rhombohedral ordered Cs₀.₅Na₀.₅Cl [R3̄m, rhombohedral] | r2SCAN+rVV10 | formation energy -2.17 eV/atom
rhombohedral Bi₃AlTeCl₄ [R3̄m, rhombohedral] | r2SCAN+rVV10 | formation energy -1.05 eV/atom
triclinic Na₅Fe₃O₈ [P1, triclinic] | r2SCAN+U | formation energy -1.61 eV/atom
orthorhombic Pt₅S₂Br₆ [Immm, orthorhombic] | r2SCAN+rVV10 | formation energy -0.33 eV/atom
monoclinic Ni₂Si₇P₇ [C2, monoclinic] | PBE | formation energy -0.23 eV/atom
tetragonal Ni₃O₄ [I4/mmm, tetragonal] | r2SCAN+U | formation energy -0.88 eV/atom
rhombohedral RbMn₂AlO₆ [R3̄, rhombohedral] | r2SCAN+rVV10 | formation energy -2.43 eV/atom
Ba2AgAuBi2 [Pmmn] | r2SCAN | formation energy -0.86 eV/atom
orthorhombic Ca₂Fe₂O₅ (dicalcium ferrite) [Ima2, orthorhombic] | r2SCAN+rVV10 | formation energy -2.47 eV/atom [lab value: Ca2Fe2O5 (Pnma): formation enthalpy = -511.3 kcal/mol (298 K)]
cubic Sr₂HgPb [Fm3̄m, cubic] | r2SCAN | formation energy -0.72 eV/atom
orthorhombic MnFe₂Se₄ [P222, orthorhombic] | r2SCAN | formation energy -0.53 eV/atom
rhombohedral GdRh₂Si [R3̄m, rhombohedral] | r2SCAN | formation energy -1.03 eV/atom
MnNbBr6 [P312] | r2SCAN+U+rVV10 | formation energy -1.09 eV/atom
cubic Tl₃TaSe₄ (thallium tantalum selenide) [I4̄3m, cubic] | r2SCAN | formation energy -0.71 eV/atom
CsKP2S6 [C2] | r2SCAN+rVV10 | formation energy -0.81 eV/atom
tetragonal BaMg₂Ga₂N₄ [P4/m, tetragonal] | r2SCAN | formation energy -0.80 eV/atom
cubic LiCa₂Zn [Fm3̄m, cubic] | r2SCAN | formation energy -0.11 eV/atom
monoclinic LiCd₂InSe₄ [Cm, monoclinic] | HSEsol | formation energy -0.85 eV/atom
orthorhombic NaAlH₄ (sodium aluminium hydride) [Cmcm, orthorhombic] | r2SCAN | formation energy -0.20 eV/atom [lab value: NaAlH4 (I41/a): formation enthalpy = -27 kcal/mol (298 K)]
orthorhombic Lu₃BO₆ [Cmc2₁, orthorhombic] | r2SCAN+rVV10 | formation energy -3.59 eV/atom
trigonal LiSrAgTe₂ [P3m1, trigonal] | r2SCAN+rVV10 | formation energy -1.19 eV/atom
cubic CaAg₆O₈ [Fm3̄m, cubic] | r2SCAN | formation energy -0.57 eV/atom
monoclinic La₂Y₄O₉ [C2/m, monoclinic] | r2SCAN | formation energy -3.76 eV/atom
YBiS3 [Pnma] | HSE06+D3 | formation energy -1.45 eV/atom